Calculated properties

underdense amorphous InGaZnO₄ of density 5.24 g/cm³, O atom (bonded to 4 In; 3.46 Å from the defect) at an O vacancy (charge 0; the missing O was bonded to 1 In and 2 Zn; nearest metals In at 1.7 Å, Zn at 1.7 Å, Zn at 2.9 Å, Ga at 3.1 Å and Ga at 3.3 Å) by r2SCAN (remark: such values missed their lab check; a learned potential made the glass) -> ¹⁷O quadrupole coupling C_Q (eQV_zz/h) 1.76 MHz, electric-field-gradient (EFG) asymmetry η 0.36